DFT results

## Al$_2$Ni$_3$Sb$_2$(010) slab [Cm], 5.9 Å film
r²SCAN results
density of electronic states g(E) within roughly 0.2 eV on either side of the Fermi level: 0.544 states/eV per atom

## rutile HfO$_2$ [P4$_2$/mnm], point defect $\mathrm{N_{O}}$, 1 in 16
GGA-PBEsol results
total magnetic moment per cell: 1 μB

## Sn3GeSi2N8 [Pm], neutral N vacancy (site 8 of 8), 28-atom cell, from the pure elements
PET-OMat-S (machine-learned potential) results
E$_{form}$: 0.58 eV

## cubic SrTiO3 [Pm-3m], V substituting for Ti, 12.5% V
GGA-PBE results
unit cell dimension a: 3.933 Å
average distance from the impurity site to the 6 nearest atoms: 1.939 Å
atomic volume change ΔΩ/Ω$_0$: -0.625 %

## InGa2N3 [Imm2], (010) surface, 10.0 Å film
rev-vdW-DF2 results
remark: doubtful: it includes the strain energy of another functional's geometry
surface energy σ: 1.85 J/m2

## AlInO$_3$ [R32]
DFT-LDA results
unit cell dimension a: 5.152 Å
c-axis length: 13.48 Å

## SnGaCa$_2$(010) slab [Amm2], 6.8 Å film
GGA-PBE results
remark: doubtful: it includes the strain energy of another functional's geometry
surface energy σ: 0.84 J/m2

## SnPbSSe(11$\bar{2}$0) slab [R3m], 6.3 Å film
GGA-PBEsol results
ionization potential: 4.28 eV

## Al$_2$GaInO$_6$ [P$\bar{3}$m1]
PET-MAD-S 1.6+D3(BJ) (machine-learned potential) results
volume per atom: 10.1 Å^3/atom

## PdPtSi [I$\bar{4}$m2], neutral point defect $\mathrm{V_{Pd}}$, 24-atom cell
r²SCAN results
density of electronic states g(E) within roughly 0.4 eV on either side of the Fermi level: 0.374 states/eV per atom

## InCdScO$_4$ [R3m], neutral point defect $\mathrm{Sc_{Cd}}$, 49-atom cell, from the pure elements
SevenNet-l3i5 (machine-learned potential) results
E$_{form}$: -5.48 eV

## NiAl [P4/mmm]
r²SCAN results
density of electronic states g(E) within roughly 0.4 eV on either side of the Fermi level: 0.419 states/eV per atom
directionally averaged bare plasma frequency: 7.348 eV
free-carrier plasma energy in the ab plane: 7.415 eV
ħω_p,c: 7.210 eV
orientation-averaged ρλ product: 7.232 10⁻¹⁶ Ω m²
ρ$_{0λ}$ within the basal plane: 7.202 10⁻¹⁶ Ω m²

## ordered Ga$_{0.625}$Al$_{0.375}$As [P3m1], neutral point defect $\mathrm{V_{Ga}}$ (site 3 of 5), 48-atom cell, from the pure elements
PBE+D3 results
remark: doubtful: it includes the strain energy of another functional's geometry
E$_{form}$: 3.52 eV

## ordered GaAs$_{0.8}$Sb$_{0.2}$(100) slab [Imm2], 8.1 Å film
GGA-PBE results
remark: doubtful: it includes the strain energy of another functional's geometry
surface energy σ: 0.51 J/m2

## MoW$_2$S$_5$Se, neutral point defect $\mathrm{V_{W}}$ (next to 5 S and 1 Se) in a sheet, 27-atom cell
r²SCAN+D3(BJ) results
remark: doubtful
electron affinity (EA): 5.56 eV

## CSi$_3$ [Pm], point defect $\mathrm{As_{Si}}$ (site 9 of 9), 1 in 18
r²SCAN results
remark: doubtful: it includes the strain energy of another functional's geometry
substitution energy E$_{sub}$: 1.18 eV

## InN [F$\bar{4}$3m], point defect $\mathrm{Mg_{In}}$, 1 in 16
GGA-PBE results
unit cell dimension a: 5.035 Å
average distance from the impurity site to the 4 nearest atoms: 2.121 Å
atomic volume change ΔΩ/Ω$_0$: -1.067 %

## ScSbSeTe$_2$ [R3m], 2D sheet, 1 layer
DFT-LDA results
remark: doubtful
electron affinity (EA): 3.57 eV

## MoS$_2$, 2D sheet
GGA-PBE results
unit cell dimension a: 3.183 Å
height difference Δz between the highest and lowest atoms: 3.126 Å

## Ta$_2$HfC$_3$ [I4/mmm]
vdW-DF-cx results
remark: doubtful: it includes the strain energy of another functional's geometry
formation energy per atom: -0.84 eV per atom

## Ruddlesden-Popper ZrBa$_2$O$_4$(001) slab, 13.4 Å film
HSE06@PBE results
theoretical lowest direct bandgap: 4.344 eV

## GaLiTe$_2$(11$\bar{2}$0) slab [R3m], 4.3 Å film
RPBE results
ionization potential: 5.67 eV

## MgZnO2 [Cmmm], (100) surface, 15.5 Å film
PBE+D3(BJ) results
E$_{vac}$ − E$_F$: 5.93 eV

## Nb$_4$LiNa$_3$O$_{12}$ [C2]
r²SCAN results
mean interatomic distance between lithium and its 4 nearest neighbouring atoms: 2.005 Å
mean interatomic distance between sodium and its 4 nearest neighbouring atoms: 2.325 Å